{"compound": "ZrCo2In", "space_group": "No. 71", "method": "PET-OMat-S (machine-learned potential)", "volume [Å^3/atom]": 15.5}